Calculated properties

VNi$_{5}$ (space group C2/m) by N12 => near-Fermi-level density of states (DOS, window half-width ≈ 0.2 eV) 1.002 states/eV per atom
PtCu$_{2}$ (space group P$\bar{3}$m1) by DFT-PBEsol => near-Fermi-level density of states (DOS, window half-width ≈ 0.2 eV) 0.370 states/eV per atom
PuCl3 (space group P63/m), (0001) surface, 6.2 Å film by LDA+U (remark: doubtful) => near-Fermi-level density of states (DOS, window half-width ≈ 0.2 eV) 0.468 states/eV per atom, spin polarization around the Fermi energy 100 %
HfCuGe$_{2}$ (space group P4/nmm) by DFT (LDA) => near-Fermi-level density of states (DOS, window half-width ≈ 0.2 eV) 0.387 states/eV per atom
TiV$_{2}$Mo (space group Fm$\bar{3}$m) by DFT-PBEsol => near-Fermi-level density of states (DOS, window half-width ≈ 0.2 eV) 1.753 states/eV per atom, Fermi velocity averaged over the Fermi surface 3.671 10⁵ m/s
MoCu (space group P4/mmm), (110) slab, 9.0 Å thick film by hybrid DFT (HSE06) => near-Fermi-level density of states (DOS, window half-width ≈ 0.2 eV) 0.811 states/eV per atom
Mg$_{4}$AgGa$_{5}$ (space group P4/mmm) by vdW-DF2 (remark: doubtful) => near-Fermi-level density of states (DOS, window half-width ≈ 0.2 eV) 0.323 states/eV per atom
MnRhTe (space group F-43m), (110) surface, 10.7 Å film by WC => near-Fermi-level density of states (DOS, window half-width ≈ 0.2 eV) 0.451 states/eV per atom, spin polarization around the Fermi energy 88.73 %, maximum atom-resolved spin moment 4.045 μ_B
TaNb$_{2}$W$_{2}$Mo (space group Cmmm), (100) slab, 9.6 Å thick film by optPBE-vdW => near-Fermi-level density of states (DOS, window half-width ≈ 0.2 eV) 1.266 states/eV per atom
V$_{11}$Pt (space group Immm), (001) slab, 12.4 Å thick film by DFT (r2SCAN) => near-Fermi-level density of states (DOS, window half-width ≈ 0.2 eV) 1.123 states/eV per atom
ZrNi2Si, (10-10) film, about 10 Å thick (on the ordered crystal's own axes) by DFT (r2SCAN) => near-Fermi-level density of states (DOS, window half-width ≈ 0.2 eV) 0.729 states/eV per atom
HfCoAl (space group P$\bar{6}$2m), (10$\bar{1}$0) slab, 11.8 Å thick film by SCAN+rVV10 => near-Fermi-level density of states (DOS, window half-width ≈ 0.2 eV) 0.801 states/eV per atom